{"compound": "Zr3NbN", "space_group": "Pm-3m", "system": "partner: Mg(0001)", "method": "r2SCAN meta-GGA", "W_adh with Mg(0001) (DFT, r²SCAN) [J/m2]": 2.09, "wetting ratio Wad/2γ with Mg(0001) (r²SCAN)": 1.71}